First-principles data

substitutional P on the Co sublattice at the Σ5 (310)/[001] STGB in fluorite CoSi2, Co substitutional site, 0.2 Å off the boundary plane, 1 solute/0.89 nm² by r2SCAN meta-GGA (remark: not checked against measurements) => E_seg relative to a substitutional site in bulk CoSi2 (negative if bound) -0.59 eV
underdense amorphous InGaZnO4 of density 4.75 g/cm³, In atom (bonded to 5 O; 2.78 Å from the defect) at an O vacancy holding two H (charge +2; as one H on metal and a hydroxyl; the missing O was bonded to 2 In, 1 Ga and 1 Zn; nearest metals Ga at 1.9 Å, In at 2.2 Å, In at 2.6 Å, Zn at 2.6 Å and Zn at 3.5 Å) by r2SCAN meta-GGA (remark: not checked against measurements; a learned potential made the glass; without the cell's charged background, about 0.2 eV higher per unit of positive charge; with the core hole its sign may differ) => In 1s binding energy shift in the initial-state approximation, relative to the In mean in the pristine film 0.44 eV, initial-state indium 1s core-electron binding energy minus that of the same atom without the defect 0.65 eV
aqueous conversion of [Ni(C6H5O2)(H2O)4]⁺ (octahedral, triplet, ligand bound by 1 phenolic O and 1 phenolic OH, protonated at coordinated phenolic O) to [Ni(C6H5O2)(H2O)5]⁺ (octahedral, triplet, ligand bound by 1 phenolic O, protonated at phenolic O), balanced by liquid water; ligand, in any protonation state: catecholate by ωB97M-V/SMD//B3LYP-D4 with no outer waters (remark: not checked against measurements) => standard Gibbs energy difference (products − reactants) at 25 °C 15.6 kJ/mol
HgMg2 (space group Pnma), structure optimized with r2SCAN, axes chosen so that c > a > b by GGA-PBEsol => v_F (Fermi-surface average) 10.0 ×10⁵ m/s
interstitial Zn in amorphous MgAl2O4, charge state q = 0, lowest-energy site per supercell, averaged over supercells by HSE06 on r2SCAN geometries (remark: not checked against measurements; a learned potential made the glass) => solution energy relative to a free Zn atom 0.98 eV
amorphous HfO2 on amorphous Al2O3, O atom (bonded to 2 Al at 1.81 to 1.84 Å and 1 Hf at 2.10 Å; 0.5 Å into the amorphous HfO2 from the interface) in a stack by PBEsol ΔSCF on HSE06 geometries (remark: atoms' shifts narrowly missed their lab check; one small model of the interface) => E_B − ⟨E_B⟩ for O 1s (average taken inside the amorphous HfO2) 0.23 eV, ΔE_B(O 1s, initial state) relative to the amorphous HfO2 interior mean -0.36 eV, electronic relaxation contribution to the O 1s BE shift from the average over interior oxygen atoms of the amorphous HfO2 0.59 eV
reaction Mo(CH2CHCH2)Cp(CO)2* → MoCp(CO)2* + CH2CHCH2* on Mo(110) precovered with 1.7 CH2CHCH2 per nm², A = 1.75 nm² by harmonic transition-state theory on optB88-vdW//rev-vdW-DF2 (remark: the same calculation in rev-vdW-DF2 missed its lab check on clean surfaces' barriers; may be too fast, as any rise to the separated fragments isn't counted) => log10 γ (reaction probability per gas-phase collision with the surface, no blocking by the layer, 300 °C) 0.0
single Sn atom adsorbed on W(110), unreacted with the surface by r2SCAN+rVV10 (remark: this method missed its lab check) => adsorption energy relative to the isolated gas-phase atom (positive = exothermic) 4.69 eV
α-quartz SiO2 (space group P3221), boron–germanium complex (B_{Si}–Ge_{Si}), charge -1, atom: O with 1 B at 1.49 Å and 1 Ge at 1.71 Å, 1.5 Å from the defect by r2SCAN meta-GGA => QTAIM atomic charge of O in the ground state -1.38 e, change in O Bader charge relative to the perfect crystal 0.25 e
As2Se3 (space group C2/m), carbon interstitial (C_{i}) by HSE06 hybrid DFT => minimum C–As interatomic distance in charge state +4 1.94 Å, minimum C–Se interatomic distance in charge state +2 1.95 Å, minimum C–Se interatomic distance in charge state -2 1.90 Å
N_O in amorphous In-Zn oxide (In:Zn = 1:3) by DD-PBE0 (remark: a learned potential made the glass; not checked against measurements, and a related check on crystals missed) => σ of ε(+1/-1) over sites 0.32 eV, std. dev. among sites of the +1/-1 transition energy level w.r.t. the VBM 0.34 eV
C_O in a stack of (010)-oriented m-HfO2 between (110)-oriented W electrodes, 1.4 Å from the outermost electrode layer at interface 1, site with 1 Hf + 2 W nearest neighbours, areal density 9.4×10¹³ cm⁻² by HSE06 hybrid DFT (remark: one site in one model; the defect moves or rebonds away from this site; includes a wider rearrangement of the stack; not checked against measurements) => E_form at the electrode E_F vs. graphite and molecular O2 3.23 eV
wurtzite ZnO (space group P63mc), interstitial O, charge 0, C1 but nearly Cs symmetry by RPBE at r2SCAN's lattice => length of the defect's O-O bond 1.473 Å
ZrO2 (space group P42/nmc), Al on Zr's site by r2SCAN meta-GGA (remark: this charge state isn't settled) => minimum Al–O interatomic distance in charge state +3 1.81 Å, off-center distance of the Al dopant, charge state +3 0.76 Å, minimum Al–O interatomic distance in charge state +2 1.80 Å, off-center distance of the Al dopant, charge state +2 0.68 Å, minimum Al–O interatomic distance in charge state +1 1.82 Å, off-center distance of the Al dopant, charge state +1 0.54 Å
a 5-atom Al cluster on bare TiN(100), unreacted with the surface by RPBE (remark: the same calculation in r2SCAN+rVV10 missed its lab check; a larger cell may hold a lower, longer shape) => energy of the heaped or upright form less the flat-lying form 0.08 eV
a free-standing (100) film of 6 cation layers cut from rutile (P42/mnm) SnO2, 2×1 cell, with 2 HCl taken up on each face per 30 Å² cell by PBEsol on r2SCAN+rVV10 geometries (remark: not checked against measurements; sensitive to the arrangement of H) => absolute electrostatic potential energy difference between the vacuum regions on either side of the slab 0.00 eV
cyclo[CCHCHCHCH] adsorbed on Mo/Si-terminated tetragonal MoSi2(110) by r2SCAN+rVV10//rev-vdW-DF2 (remark: the same calculation in rev-vdW-DF2 missed its lab check) => formation energy relative to CH4(g) and H2(g) 5.79 eV
a-HfO2/a-In3GaZn2O8 interface with a nearby oxygen vacancy, z = 0.7 Å into a-In3GaZn2O8 (z = 0 at interface 2), bonding neighbors: 1 Hf, 3 In by r2SCAN meta-GGA (remark: one site in one model; one charge is only metastable; the glass itself may hold the carrier; the same calculation in HSE06 missed its lab check) => (+1/0) charge transition level above the VBM of amorphous In3GaZn2O8 1.29 eV
Si, nitrogen–oxygen complex (N_{Si}–O_{i}), C1 geometry, q = 0 by HSE06 at r2SCAN's lattice => mean O–Si distance over 2 neighbors of the defect O atom in a 64-site cell with one k-point 1.626 Å, mean N–Si distance over 3 neighbors of the defect N atom in a 64-site cell with one k-point 1.820 Å
Rh (space group Fm-3m), randomly located carbon interstitial defects (C_i), N_defects/N_sites = 5.8/100 by GGA-PBEsol => RMS atomic displacement from lattice sites 0.07 Å, largest principal strain against the perfect crystal at equal volume (in any cell, uncertain by up to 2 points) 0.1 %, mean number of rhodium neighbours around an interstitial 6
the first transition state in the aqueous cleavage of the Ge-O bond of Ge(OH)3-OSiH3 (a cluster model of SiGe's oxide) by H2SO4, 3 further explicit waters, etchant at 1 mol/L, its parts already together, associative path; at this point: Ge-O forms and H transfer by ωB97M-V/SMD//B3LYP-D4 => Wiberg bond index of the Ge–O bond to the leaving group 0.66, q_IAO(central Ge) 1.76 e, IAO charge on the leaving O -1.00 e, Ge-O Wiberg bond order (forming bond) 0.34
cluster of 3 molybdenum atoms on a (0001)-oriented 4H-SiC substrate passivated with one H per uppermost Si atom, lowest-energy configuration found, surface reaction allowed by r2SCAN+rVV10 (remark: this method missed its lab check; it reacts with the surface, and a lower structure may well be missing) => −E_form per atom of the adsorbed cluster, relative to isolated adatoms (positive = stable) 1.91 eV, formation energy per atom relative to the bulk metal 2.79 eV, average binding energy per atom of the supported cluster, free-atom reference (positive = bound) 3.20 eV
free pair of neutral hafnium and lead atoms, lowest electronic state found, unrestricted calculation by scalar-relativistic LDA (remark: unlike r2SCAN's) => number of unpaired electrons (n_α − n_β) at r = 1.2 Å 2, number of unpaired electrons (n_α − n_β) at r = 1.5 Å 0.00
2H-WS2 (space group P63/mmc), C on S's site next to a vacancy of S, 2H polytype, at the measured lattice, charge 0, atom: S with 3 W at 2.37 to 2.42 Å, 3.2 Å from the defect by HSE06 ΔSCF on r2SCAN geometries (remark: such values missed their lab check, which had only other elements) => change in sulfur 2p binding energy from its perfect-crystal value 0.07 eV
the aqueous cleavage of the Si-O bond of Si(OSiH3)2F-OSiH3 (a cluster model of SiO2) by H2PO4⁻, 3 further explicit waters, etchant at 1 mol/L, associative path by LC-ωPBE-D3(BJ)/SMD//B3LYP-D4 (remark: this method missed its lab check) => Gibbs free energy barrier at 25 °C (largest rise from the reactants or any preceding minimum) 35.5 kJ/mol, log10 of the per-bond transition state theory rate in s⁻¹ at 25 °C in 1 M etchant 6.6
otherwise H-saturated Si(001)(2×1), reaction Ga(CH3)3(g) → Ga(CH3)2* + CH3* (dissociative adsorption; Ga(CH3)2 goes to the Ge atom and CH3 to the Si atom) at the two atoms of one dimer (bare Si and bare Ge), surface supercell of 2.36 nm² by r2SCAN+rVV10 => change in zero-point energy on adsorption, before reaction 0.04 eV, zero-point correction to ΔE_rxn, from the separated reactants to the product 0.08 eV
C (space group Fd-3m), in tension along [100], other stresses relaxed by r2SCAN meta-GGA => lateral strain ε_lat normal to the plane containing the load axis and [010] at 1% longitudinal tensile strain -0.1 %, lateral strain ε_lat normal to the plane containing the load axis and [010] at 2.5% longitudinal tensile strain -0.2 %, lateral strain ε_lat normal to the plane containing the load axis and [010] at 5% longitudinal tensile strain -0.3 %, lateral strain ε_lat normal to the plane containing the load axis and [010] at 7.5% longitudinal tensile strain -0.4 %, lateral strain ε_lat normal to the plane containing the load axis and [010] at 10% longitudinal tensile strain -0.4 %, lateral strain ε_lat normal to the plane containing the load axis and [010] at 12.5% longitudinal tensile strain -0.4 %
clean NiAl(110), C atom (bonded to 3 H and Si; one of 3 alike) of intact adsorbed SiMe3F, surface coverage 1.08 nm⁻² by r2SCAN ΔSCF on r2SCAN+rVV10 geometries (remark: not checked against measurements) => initial-state part of the C 1s shift (relative to C bonded to 3 H and Si in gaseous SiMe3F, after adding the adsorbate-free surface's work function) 1.13 eV
gas-phase fragmentation reaction [MoH(CO)5]⁺ → [CO]⁺ + MoH(CO)4 by ωB97M-V//ωB97X-D3(BJ) (remark: not checked against measurements) => energy of dissociation at 0 K 8.49 eV
superlattice of alternating rutile TiO2 and GeO2 layers in the (110) orientation, 2 and 1 cation planes in turn, stress-free, space group Cmmm, the ideal rutile cell's axes a ≤ b, single domain at 0 K and fixed strain by r2SCAN+rVV10 with PBEsol's Born charges and ε∞ (remark: this method missed its lab check; undoped rutile TiO2 comes out much too soft) => smallest principal value of the zero-frequency dielectric tensor 37.8, middle eigenvalue of ε_static 73.8, static dielectric constant κ along the highest-permittivity principal axis 174
a C dangling bond (backed by three C, a C on a Si site of the top layer) near the interface of SiO2 on the polar faces of 4H-SiC (model 4), 0.9 Å into the 4H-SiC from interface 1, the Si face, (0001), of 4H-SiC against SiO2, total charge -1, reaction: C-H + H in a bond of the channel → bare C + H2 by r2SCAN + harmonic transition-state theory (remark: one path at one site in one model; the bonds that change differ from those named; only H's modes are counted; no tunnelling; the same calculation in HSE06 missed its lab check) => forward H/D kinetic isotope effect at 125 °C 5.0, forward H/D kinetic isotope effect at 400 °C 2.5, reverse-rate isotope ratio, H over D, at T = 125 °C 2.1, reverse-rate isotope ratio, H over D, at T = 400 °C 2.0
the reaction CH3CH(CH3)NC(CH3)NC(CH2)CH2* → CH3CH(CH2)NC(CH3)NC(CH2)CH2* + H* on Cu(111) by harmonic transition-state theory on RPBE//rev-vdW-DF2 => decadic logarithm of the forward rate coefficient in s⁻¹ at 200 °C -2.1, decadic logarithm of the forward rate coefficient in s⁻¹ at 300 °C 0.5, decadic logarithm of the forward rate coefficient in s⁻¹ at 400 °C 2.3, log10 of the reverse rate coefficient in s⁻¹ per surface site at 300 °C, for unit coverages of the reacting species 7.3